rhombohedral MgPtAs2 (R3m)
functional: PET-MAD-S 1.6 (machine-learned potential)
formation energy: -0.14 eV/atom

tetragonal WO2Se (P4/mmm)
functional: DFT (PBE)
formation energy: -1.38 eV/atom

tetragonal TiNbO4 (P-4m2)
functional: DFT (PBEsol)
formation energy: -2.79 eV/atom

Co3PtSiGe (Pm)
functional: DFT (r2SCAN)
remark: doubtful: it includes the strain energy of another functional's geometry
formation energy: -0.20 eV/atom

Fe2CoNi2 (I4mm)
functional: PET-OMat-S (machine-learned potential)
formation energy: -0.03 eV/atom

cubic ordered Si0.5Sn0.5 (Fm-3m)
functional: DFT (PBE)
formation energy: 0.38 eV/atom

tetragonal TaWN2 (P4/mmm)
functional: PET-OMat-S (machine-learned potential)
formation energy: -0.35 eV/atom

rhombohedral Pb3Si (R3m)
functional: DFT (LDA)
remark: doubtful: it includes the strain energy of another functional's geometry
formation energy: 0.40 eV/atom

Au4Ag (C2/m)
functional: DFT (PBE)
remark: doubtful: it includes the strain energy of another functional's geometry
formation energy: -0.01 eV/atom

monoclinic ordered Ba0.5Sr0.5Sb2O6 (P2/m)
functional: DFT (PBEsol)
formation energy: -1.97 eV/atom

trigonal TiSi2C2Sn (P3m1)
functional: MACE-MPA-0 (machine-learned potential)
formation energy: 0.37 eV/atom

cubic cobalt ferrite (Fd-3m)
functional: RPBE
remark: doubtful: it includes the strain energy of another functional's geometry
formation energy: -0.89 eV/atom
measured: formation enthalpy = -1088.7 kJ/mol (cubic, 298 K)

tetragonal KTaO2S (P4mm)
functional: DFT (PBEsol)
formation energy: -2.20 eV/atom

tetragonal ordered Na0.5Li0.5AuSe (P4mm)
functional: WC
formation energy: -0.49 eV/atom

BiNO4 (I41/amd)
functional: RPBE
remark: doubtful: it includes the strain energy of another functional's geometry
formation energy: -0.09 eV/atom

orthorhombic ordered Sn0.5Si0.5S2 (Fmm2)
functional: DFT (PBE)
formation energy: -0.41 eV/atom

rhombohedral LiCu3O2 (R-3m)
functional: DFT (LDA)
formation energy: -0.90 eV/atom

orthorhombic Mg2Cd4SeTe5 (Pmm2)
functional: DFT (PBEsol)
formation energy: -0.55 eV/atom

monoclinic RuNi3Si4 (Pm)
functional: DFT (LDA)
remark: doubtful: it includes the strain energy of another functional's geometry
formation energy: -0.61 eV/atom

orthorhombic ordered ZrSe0.5S0.5 (Imm2)
functional: LAK
remark: doubtful: it includes the strain energy of another functional's geometry
formation energy: -1.56 eV/atom

tetragonal Hf3SnS8 (P-4m2)
functional: vdW-DF-cx
remark: doubtful: it includes the strain energy of another functional's geometry
formation energy: -1.25 eV/atom

monoclinic Ag3Cu3Sn2 (Pm)
functional: revPBE
formation energy: 0.07 eV/atom

Cu3S2Se (P-6m2)
functional: DFT (PBEsol)
formation energy: -0.20 eV/atom

cubic W2Ni (Fm-3m)
functional: SevenNet-l3i5 (machine-learned potential)
formation energy: 0.68 eV/atom